We ran DFT-PBEsol on substitutional P on the O site (next to 4 La) in La<sub>2</sub>SnO<sub>5</sub> (space group Pbam, #55) (substituted fraction x = 1/20) and found that its net spin magnetisation per cell is 1 μB and its maximum local spin moment is 0.452 μB.

We ran DFT-r2SCAN on a free-standing 2D crystal of SnCl<sub>2</sub> (space group C2/m, #12) (2 ML) and found that its direction-averaged hole mass m<sub>h</sub> (harmonic mean) is 1.743 mₑ.

We ran DFT-r2SCAN on the (001) surface of Au<sub>2</sub>Ag (space group I4/mmm, #139) (thickness t = 12.3 Å) and found that its work function Φ is 4.96 eV.

When MgCdRh<sub>8</sub>Zn<sub>4</sub>Ge<sub>2</sub> (space group I4/mmm, #139) is calculated with DFT-PBEsol, the bulk modulus is 190 GPa.

When MnGeS<sub>4</sub> (space group C2/m, #12) is calculated with DFT-r2SCAN (remark: doubtful: it includes the strain energy of another functional's geometry), the formation energy from the elements is -0.52 eV per atom.

We ran rVV10 on AlB<sub>2</sub>N<sub>3</sub> (space group P6<sub>3</sub>/mcm, #193) and found that its formation energy from the elements is -1.09 eV per atom.

We ran LAK on a neutral vacant Cr site in CrAl (space group P4/nmm, #129) (supercell size: 32 atoms, chemical potential limit: Al-rich) (remark: doubtful: it includes the strain energy of another functional's geometry) and found that its defect formation enthalpy ΔH<sub>f</sub> is -2.53 eV.

When the (110) surface of MnCoGa (space group I4mm, #107) (thickness t = 6.3 Å) is calculated with HSEsol, the mean density of states in a window of roughly ±0.2 eV centred on E<sub>F</sub> is 0.191 states/eV per atom, the spin polarization near E<sub>F</sub> is 18.53 % and the maximum local spin moment is 3.947 μB.

We ran DFT-r2SCAN on a neutral Sc vacancy (site 1 of 2) in Sc2HfTaC4 (space group P2/m) (32-atom cell) and found that its average nearest-neighbor outward relaxation at the defect site is 0.100 Å and its largest displacement magnitude among host-lattice atoms is 0.113 Å.

When Ir2CuPd (space group F222) is calculated with DFT-r2SCAN (remark: doubtful), the enthalpy of mixing ΔH<sub>mix</sub> from the I41/amd end members IrCu and IrPd is -32.75 meV/atom.

When the (100) surface of MnPtCu<sub>2</sub> (space group I4/mmm, #139) (thickness t = 7.4 Å) is calculated with DFT-PBEsol, the work function Φ is 4.57 eV.

We ran DFT-HSE06 on a neutral vacant In site (next to 4 Sb) in In<sub>3</sub>Ga<sub>3</sub>PSb<sub>5</sub> (space group Pmm2, #25) (24-atom supercell) and found that its mean density of states in a window of roughly ±0.4 eV centred on E<sub>F</sub> is 0.286 states/eV per atom.